Computed values

When a monoclinic BeHg4Te5(0 1 0) slab (space group Cm) (6.7 Å thick) is calculated with r²SCAN, the ionization potential is 5.19 eV. We ran MGGAC on a two-dimensional (2D) nanosheet of triclinic GaS2 (space group P-1) (2L) and found that its ionization potential is 5.58 eV.